When Cu_Mg (4-fold site) in Mg3Nb6O11 (P-3m1) (1 in every 6 substituted) is calculated with DFT-r2SCAN (remark: doubtful), the net magnetic moment of the simulation cell (spin only) is 0.352 μB and the maximum site-projected spin moment is 0.104 μB.